formula; space group; system; theory; computed bandgap [eV]; measured
Mg3MnN2O; P4/mmm, No. 123; -; DFT-HSE06; 0.00; -
cesium strontium antimonide CsSrSb; P63/mmc, No. 194; -; HSE12; 1.21; -
Gd2CN2O2; P-3m1, No. 164; biaxial ε∥ = +0.75%, (0001) plane; DFT-r2SCAN; 3.95; -
C6H10N2O4; Ibam; at 4.5 GPa; r²SCANh; 2.11; -
C4H5ClN2O4; P21/c; at 6 GPa; revPBE0; 5.63; -
C4HN5; P21/c, No. 14; biaxial ε∥ = +0.8%, (010) plane; DD-r²SCANH; 6.95; -
intermetallic MoPt3; R-3m, No. 166; -; optB88-vdW; 0.00; -
barium nickel oxide BaNiO3; P63mc, No. 186; biaxial ε∥ = +2.25%, (0001) plane; DSH; 4.04; -
C4H9P7; P21/m, No. 11; in the unit cell of C4H9As7; rVV10; 0.00; -
indium scandium aluminum nitride InSc2Al4N7; R3m, No. 160; (0001) in-plane biaxial strain of +2%, no out-of-plane cell relaxation; DFT-PBEsol; 1.51; -
SnGe2SiO8; Cmmm, No. 65; uniaxial strain ε = +1.6% along [010]; HSE06@PBE; 3.69; -
Hf4NbS8Te2; P3m1, No. 156; uniaxial strain ε = +2% along [11-20]; DFT-HSE06; 0.00; -
TiSnZrS6; P-31c; on the lattice of TiSnPtS6; DFT (LDA); 0.22; -
Mo3Rh; Pm-3n; -; GW (G0W0 from PBEsol); 0.00; -
Co2Pd2Cu3; Imm2; +2% uniaxial strain along [100], other dimensions held; DFT-HSE06; 0.00; -
hafnium zirconium palladium sulfide HfZrPdS6; P1, No. 1; biaxial ε∥ = +1%, (010) plane; WC; 0.73; -
bismuth selenide Bi2Se3; C2/m, No. 12; -; HSE06+D3; 1.01; Bi2Se3 (tetradymite, R-3m): band gap = 0.27 eV (298 K)
ZrP2O6H2; P-3m1; -; HSE06+D3; 6.17; -
Ru2Ge; P-62m; -; HISS+SOC; 0.00; -
LiCdInTe2Se; P1, No. 1; ordered P1 structure with 50% unlike-atom pairs; evGW@r²SCAN; 1.91; -
lithium gold chloride LiAuCl2; R-3m, No. 166; -; QSGW; 6.16; -
intermetallic RuCo6; C2/m, No. 12; biaxial ε∥ = +0.5%, (100) plane; PBEsol+DMFT; 0.00; -
Cs2FeBrF6; I4/mmm, No. 139; uniaxial strain ε = -2.4% along [110]; DFT-HSE06; 3.11; -
intermetallic Ca2Ru2Zn; Immm, No. 71; -; DFT-HSE06; 0.00; -